DFT results

Q: What does HSE06 ΔSCF on r2SCAN+rVV10 geometries give for a surface O atom (bonded to 3 La, and to In of the adsorbate; 0.8 Å below the adsorbate-free surface's top heavy atom) beside the adsorbed product of the step O-H* + InMe3 → O-InMe2* + CH4 on hydroxylated (0001) surface of hexagonal La2O3 with 10.0 OH groups per nm² (coverage 0.83 per nm²) (remark: its lab check passed, but had no case like this; one of several forms of this termination; the surface is metastable, as it has a lower form; the product may have lower forms; a little less sure, as it converged slowly)?
A: The core-level O 1s binding energy (from the vacuum level of the adsorbate-free surface, calibrated to one measured line) is 532.60 eV.

Task: estimate the r2SCAN with semicore states result for the 24 Ga atoms in amorphous indium gallium oxide with an atomic In:Ga ratio of 2:1 (defect-free, quenched sample 8) (remark: such values missed their lab check; a learned potential made the glass).
Answer: mean size of the quadrupole coupling C_Q of ⁷¹Ga (over all) 16.2 MHz, mean size of the quadrupole coupling C_Q of ⁷¹Ga (over the 10 bonded to 4 O) 16.0 MHz and mean size of the quadrupole coupling C_Q of ⁷¹Ga (over the 12 bonded to 5 O) 14.9 MHz